Calculated properties

formula; case; functional; remark; core-level Sn 3d5/2 binding energy (from the vacuum level of the adsorbate-free surface, calibrated to one measured line) [eV]
bare SnO2 rutile (110) surface; "surface Sn atom (bonded to 5 O, and to O of the adsorbate; 1.5 Å below the adsorbate-free surface's top heavy atom; one of 2 alike) beside reacted HCOOH (split into CHO2 (on Sn) and H (on O)), surface coverage 0.78 nm⁻²"; HSE06 ΔSCF on r²SCAN+rVV10 geometries; "its lab check passed, but had no case like this; its calibration, in a metal, may not carry over; other products may be lower"; 493.58
hydroxylated monoclinic HfO2(001), with 7.6 bridging OH per nm²; "Sn atom (in C8H25N4Sn; bonded to 4 N, and to 2 O of the surface) of reacted Sn(NMe2)4 (turned into C8H25N4Sn (with H from the slab, on Hf and O)), coverage 0.95 per nm²"; HSE06 ΔSCF on r²SCAN+rVV10 geometries; "its lab check passed, but had no case like this; its calibration, in a metal, may not carry over; other products may be lower"; 491.80